With r2SCAN+SOC, we obtain for the (110) facet of MgRhSb (No. 216) (d_slab = 8.7 Å) a D(E) averaged from about 0.2 eV below to about 0.2 eV above E_F of 0.542 states/eV per atom.